{"formula": "perovskite-phase SrTiO₃ with 1 zinc and 2 tantalum co-substituted for titanium in every 4 formula units", "case": "minimum-energy configuration among those sampled, fully optimized, P1 symmetry, a ≤ b ≤ c in pseudocubic notation, monodomain, clamped-cell response at 0 K", "xc": "r2SCAN+rVV10 with PBEsol's Born charges and ε∞", "remark": "this method missed its lab check; functionals disagree on whether it's polar; the cell is polar, so this may be a frozen ferroelectric's response; omits the quantum motion that keeps real SrTiO3 non-polar", "large-signal permittivity along b over ±1 MV/cm": 117, "b-axis induced polarization at E = 1 MV/cm (stiffer bias polarity) [μC cm⁻²]": 10.06, "charged energy density for a b-axis field of 1 MV/cm with the dielectrically stiffer polarity [J/cm³]": 3.69, "electric-field-induced polarisation under 1 MV/cm in the more polarisable sense of the b axis [μC cm⁻²]": 10.53, "W_st (1 MV/cm, E ∥ b, softer sense) [J/cm³]": 3.75}
{"formula": "Sn-substituted perovskite CaTiO₃ (6 Sn on Ti sites per 8 formula units)", "case": "single SQS cell clamped at its stress-free shape and volume, P21 space group, pseudocubic setting with a ≤ b ≤ c, one domain, T = 0 K", "xc": "PBEsol", "remark": "not checked against measurements; r2SCAN+rVV10 overestimates undoped CaTiO3's permittivity", "large-signal permittivity along b over ±1 MV/cm": 28.5, "b-axis induced polarization at E = 1 MV/cm (stiffer bias polarity) [μC cm⁻²]": 2.35, "charged energy density for a b-axis field of 1 MV/cm with the dielectrically stiffer polarity [J/cm³]": 1.16, "electric-field-induced polarisation under 1 MV/cm in the more polarisable sense of the b axis [μC cm⁻²]": 2.52, "W_st (1 MV/cm, E ∥ b, softer sense) [J/cm³]": 1.27}
{"formula": "rutile TiO2 with 1 Al for Ti and 1 Ta for Ti in 16 formula units", "case": "lowest arrangement found, stress-free, space group Fmmm, the ideal rutile cell's axes a ≤ b, single domain at 0 K and fixed strain", "xc": "PBEsol", "remark": "the same calculation in r2SCAN+rVV10 missed its lab check; undoped rutile TiO2 comes out much too soft", "effective dielectric constant along the c axis over a ±1 MV/cm field range": 284, "ΔP_c at 1 MV/cm [μC cm⁻²]": 25.09, "W_st (1 MV/cm, E ∥ c) [J/cm³]": 9.92}
{"formula": "MgO with the sodium chloride structure", "case": "(001) film clamped to the lattice of VN, space group I4/mmm, pseudocubic axes a ≤ b, single domain at 0 K and fixed strain", "xc": "r2SCAN+rVV10 with PBEsol's Born charges and ε∞", "remark": "not checked against measurements; r2SCAN+rVV10 misses the rise in permittivity seen in real (Be,Mg)O films", "cross-plane relative permittivity ε_r from the D–E chord between ±1 MV/cm": 12.0, "induced OOP polarization at a bias field of 1 MV/cm [μC cm⁻²]": 0.97, "dielectric energy storage density under a field of 1 MV/cm perpendicular to the film [J/cm³]": 0.49}
{"formula": "anatase TiO2", "case": "(001) film clamped to the lattice of LaNiO3, space group I41/amd, the ideal anatase cell's axes a ≤ b, single domain at 0 K and fixed strain", "xc": "r2SCAN+rVV10 with PBEsol's Born charges and ε∞", "remark": "this method missed its lab check", "cross-plane relative permittivity ε_r from the D–E chord between ±1 MV/cm": 27.5, "induced OOP polarization at a bias field of 1 MV/cm [μC cm⁻²]": 2.34, "dielectric energy storage density under a field of 1 MV/cm perpendicular to the film [J/cm³]": 1.16}
{"formula": "TiO₂:Mg (rutile, 1 Mg_Ti + 1 V_O in 8 f.u.)", "case": "lowest-energy configuration found, (110) film epitaxially strained to SnO₂, space group P1, ideal rutile axes with a ≤ b, single domain at 0 K and constant strain", "xc": "PBEsol", "remark": "the same calculation in r2SCAN+rVV10 missed its lab check; for one orientation of the dopants; the cell is polar, so this may be a frozen ferroelectric's response; undoped rutile TiO2 comes out much too soft", "cross-plane relative permittivity ε_r from the D–E chord between ±1 MV/cm": 32.9, "induced polarization along the film normal at E = 1 MV/cm (stiffer bias polarity) [μC cm⁻²]": 2.82, "stored energy density at an out-of-plane field of 1 MV/cm in the stiffer direction [J/cm³]": 1.41}
{"formula": "TiO₂:La (rutile, 2 La_Ti + 1 V_O in 8 f.u.)", "case": "lowest-energy arrangement identified, unstressed, P1, a ≤ b in the ideal rutile setting, single-domain constant-strain response at 0 K", "xc": "PBEsol", "remark": "the same calculation in r2SCAN+rVV10 missed its lab check; the rutile cell is probably only metastable; the rutile cell is partly reconstructed; undoped rutile TiO2 comes out much too soft", "effective dielectric constant along the c axis over a ±1 MV/cm field range": 33.5, "field-induced polarization at 1 MV/cm along c (stiffer field polarity) [μC cm⁻²]": 2.80, "capacitive energy density on charging to 1 MV/cm along +c or −c, whichever is dielectrically stiffer [J/cm³]": 1.38, "electric polarisation induced by a 1 MV/cm field in the more polarisable sense of the c axis [μC cm⁻²]": 2.96, "energy stored per unit volume at 1 MV/cm with the field along c in the more easily polarised sense [J/cm³]": 1.49}
{"formula": "TiO₂:Sc (rutile, 2 Sc_Ti + 1 V_O in 16 f.u.)", "case": "lowest-energy arrangement identified, unstressed, P1, a ≤ b in the ideal rutile setting, single-domain constant-strain response at 0 K", "xc": "LDA", "remark": "the same calculation in r2SCAN+rVV10 missed its lab check; the rutile cell can't hold a distortion that may lower it; the cell is polar, so this may be a frozen ferroelectric's response; undoped rutile TiO2 comes out much too soft", "effective dielectric constant along the c axis over a ±1 MV/cm field range": 217, "field-induced polarization at 1 MV/cm along c (stiffer field polarity) [μC cm⁻²]": 17.40, "capacitive energy density on charging to 1 MV/cm along +c or −c, whichever is dielectrically stiffer [J/cm³]": 6.46, "electric polarisation induced by a 1 MV/cm field in the more polarisable sense of the c axis [μC cm⁻²]": 20.84, "energy stored per unit volume at 1 MV/cm with the field along c in the more easily polarised sense [J/cm³]": 7.41}